Simulation summary

1. gas-phase reaction Sr(triaz)2 → Sr(triaz) + triaz, triaz: 1,3-diisopropyltriazenido: r2SCAN-D4//PBE0-D3(BJ) (remark: not checked against measurements) bond dissociation enthalpy at 298 K 368.4 kJ/mol
2. gas-phase reaction LiH → Li + H: CCSD(T)//PBE0-D3(BJ) (remark: not checked against measurements) bond dissociation enthalpy at 298 K 238.1 kJ/mol
3. gas-phase reaction WOF4 → WF4 + O: PBE0-D3(BJ) (remark: not checked against measurements) bond dissociation enthalpy at 298 K 687.9 kJ/mol, reaction entropy at 298 K and 1 bar 152 J/(mol K)
4. gas-phase reaction ScCl3(PH3) → ScCl3 + PH3: ωB97M-V//PBE0-D3(BJ) (remark: not checked against measurements) bond dissociation enthalpy at 298 K 85.1 kJ/mol, Gibbs energy of reaction at 298 K and 1 bar 45 kJ/mol, Gibbs energy of reaction at 500 K and 1 bar 16 kJ/mol, Gibbs energy of reaction at 700 K and 1 bar -12 kJ/mol
5. gas-phase reaction Si(SiH3)Cl3 → SiCl3 + SiH3: r2SCAN-D4//PBE0-D3(BJ) bond dissociation enthalpy at 298 K 296.7 kJ/mol
6. gas-phase reaction MoCpMe(CO)3 → MoMe(CO)3 + Cp: r2SCAN-D4//PBE0-D3(BJ) (remark: not checked against measurements) bond dissociation enthalpy at 298 K 375.0 kJ/mol
7. gas-phase reaction Nb(O)H3 → Nb(O)H2 + H: ωB97M(2)//PBE0-D3(BJ) (remark: not checked against measurements) bond dissociation enthalpy at 298 K 288.5 kJ/mol
8. the gas-phase reaction HfCl → Hf + Cl: PBE0-D3(BJ) (remark: not checked against measurements; spin-orbit coupling is treated only roughly) bond dissociation enthalpy at 298 K 468.2 kJ/mol, reaction entropy at 298 K and 1 bar 95 J/(mol K)
9. the gas-phase reaction NHCl2 → NHCl + Cl: ωB97M(2)//PBE0-D3(BJ) (remark: not checked against measurements) bond dissociation enthalpy at 298 K 198.5 kJ/mol
10. gas-phase reaction Si(tBu)(OMe)3 → Si(OMe)3 + tBu: ωB97M-V//PBE0-D3(BJ) bond dissociation enthalpy at 298 K 372.4 kJ/mol, Gibbs energy of reaction at 298 K and 1 bar 311 kJ/mol, Gibbs energy of reaction at 500 K and 1 bar 270 kJ/mol, Gibbs energy of reaction at 700 K and 1 bar 229 kJ/mol
11. gas-phase reaction SnH2Br2 → SnH2Br + Br: ωB97M-V//PBE0-D3(BJ) bond dissociation enthalpy at 298 K 315.1 kJ/mol, Gibbs energy of reaction at 298 K and 1 bar 274 kJ/mol, Gibbs energy of reaction at 500 K and 1 bar 245 kJ/mol, Gibbs energy of reaction at 700 K and 1 bar 217 kJ/mol
12. gas-phase reaction WO → W + O: PBE0-D3(BJ) (remark: not checked against measurements; spin-orbit coupling is treated only roughly; a ground state's spin is unsure) bond dissociation enthalpy at 298 K 644.5 kJ/mol, reaction entropy at 298 K and 1 bar 116 J/(mol K)
13. gas-phase reaction Hf(OMe)3(OiPr) → Hf(OMe)2(OiPr) + OMe: PBE0-D3(BJ) (remark: not checked against measurements) bond dissociation enthalpy at 298 K 462.8 kJ/mol, reaction entropy at 298 K and 1 bar 186 J/(mol K)
14. the gas-phase reaction MgCp(iPr) → MgCp + iPr: ωB97M(2)//PBE0-D3(BJ) (remark: not checked against measurements) bond dissociation enthalpy at 298 K 214.5 kJ/mol
15. gas-phase reaction Ge(NMe2)(OiPr)3 → Ge(OiPr)3 + NMe2: r2SCAN-D4//PBE0-D3(BJ) (remark: not checked against measurements) bond dissociation enthalpy at 298 K 283.3 kJ/mol
16. gas-phase reaction ZnCl2(NHMe2) → ZnCl2 + HNMe2: ωB97M(2)//PBE0-D3(BJ) (remark: not checked against measurements) bond dissociation enthalpy at 298 K 105.4 kJ/mol
17. gas-phase reaction ReO3(OtBu) → ReO3 + OtBu: ωB97M(2)//PBE0-D3(BJ) (remark: not checked against measurements) bond dissociation enthalpy at 298 K 426.6 kJ/mol
18. gas-phase reaction AlCl3(PMe3) → AlCl3 + PMe3: ωB97M(2)//PBE0-D3(BJ) (remark: this method missed its lab check) bond dissociation enthalpy at 298 K 148.5 kJ/mol
19. gas-phase reaction Sn(dmamp)2 → Sn(dmamp) + dmamp, dmamp: 1-dimethylamino-2-methyl-2-propoxo: ωB97M-V//PBE0-D3(BJ) (remark: not checked against measurements) bond dissociation enthalpy at 298 K 395.8 kJ/mol, Gibbs energy of reaction at 298 K and 1 bar 328 kJ/mol, Gibbs energy of reaction at 500 K and 1 bar 279 kJ/mol, Gibbs energy of reaction at 700 K and 1 bar 231 kJ/mol
20. gas-phase reaction Fe(C2H4)(CO)4 → Fe(C2H4)(CO)3 + CO: ωB97M-V//PBE0-D3(BJ) (remark: this method missed its lab check; unsure, as CCSD(T) disagrees; a ground state's spin is unsure) bond dissociation enthalpy at 298 K 127.0 kJ/mol, Gibbs energy of reaction at 298 K and 1 bar 69 kJ/mol, Gibbs energy of reaction at 500 K and 1 bar 30 kJ/mol, Gibbs energy of reaction at 700 K and 1 bar -9 kJ/mol
21. gas-phase reaction CCl2 → CCl + Cl: ωB97M-V//PBE0-D3(BJ) bond dissociation enthalpy at 298 K 328.2 kJ/mol, Gibbs energy of reaction at 298 K and 1 bar 291 kJ/mol, Gibbs energy of reaction at 500 K and 1 bar 266 kJ/mol, Gibbs energy of reaction at 700 K and 1 bar 240 kJ/mol
22. gas-phase reaction ZnCl(hmds) → ZnCl + hmds, hmds: bis(trimethylsilyl)amido: PBE0-D3(BJ) (remark: not checked against measurements) bond dissociation enthalpy at 298 K 367.2 kJ/mol, reaction entropy at 298 K and 1 bar 186 J/(mol K)
23. gas-phase reaction MgCp2(py) → MgCp2 + pyridine, py: pyridine: ωB97M(2)//PBE0-D3(BJ) (remark: not checked against measurements) bond dissociation enthalpy at 298 K 39.0 kJ/mol
24. gas-phase reaction HfF3 → HfF2 + F: ωB97M(2)//PBE0-D3(BJ) (remark: not checked against measurements) bond dissociation enthalpy at 298 K 643.0 kJ/mol
25. gas-phase reaction Cr(C6H6)(CO)3 → Cr(CO)3 + C6H6: PBE0-D3(BJ) (remark: not checked against measurements; a ground state's spin is unsure) bond dissociation enthalpy at 298 K 264.3 kJ/mol, reaction entropy at 298 K and 1 bar 223 J/(mol K)
26. gas-phase reaction BCpCl2 → BCl2 + Cp: r2SCAN-D4//PBE0-D3(BJ) (remark: not checked against measurements) bond dissociation enthalpy at 298 K 326.8 kJ/mol
27. gas-phase reaction Fe(PF3)4 → Fe(PF3)3 + PF3: r2SCAN-D4//PBE0-D3(BJ) (remark: this method missed its lab check) bond dissociation enthalpy at 298 K 165.4 kJ/mol
28. gas-phase reaction BiPh3 → BiPh2 + Ph: ωB97M-V//PBE0-D3(BJ) (remark: not checked against measurements) bond dissociation enthalpy at 298 K 256.4 kJ/mol, Gibbs energy of reaction at 298 K and 1 bar 198 kJ/mol, Gibbs energy of reaction at 500 K and 1 bar 155 kJ/mol, Gibbs energy of reaction at 700 K and 1 bar 113 kJ/mol
29. gas-phase reaction TaH3 → TaH2 + H: ωB97M(2)//PBE0-D3(BJ) (remark: not checked against measurements; spin-orbit coupling is treated only roughly) bond dissociation enthalpy at 298 K 312.7 kJ/mol
30. gas-phase reaction GaCl(NH2)2 → Ga(NH2)2 + Cl: r2SCAN-D4//PBE0-D3(BJ) (remark: not checked against measurements) bond dissociation enthalpy at 298 K 436.8 kJ/mol
31. gas-phase reaction In(mmp)3 → In(mmp)2 + mmp, mmp: 1-methoxy-2-methyl-2-propoxo: ωB97M-V//PBE0-D3(BJ) (remark: not checked against measurements) bond dissociation enthalpy at 298 K 368.3 kJ/mol, Gibbs energy of reaction at 298 K and 1 bar 300 kJ/mol, Gibbs energy of reaction at 500 K and 1 bar 252 kJ/mol, Gibbs energy of reaction at 700 K and 1 bar 204 kJ/mol
32. gas-phase reaction AlH3(CO) → AlH3 + CO: r2SCAN-D4//PBE0-D3(BJ) (remark: this method missed its lab check) bond dissociation enthalpy at 298 K 60.3 kJ/mol